Calculated properties

Calculations on CuAt (F-43m, no. 216) with DFT (r2SCAN) (remark: without LO-TO splitting) yield a highest-frequency Γ mode without LO–TO splitting of 117 cm-1.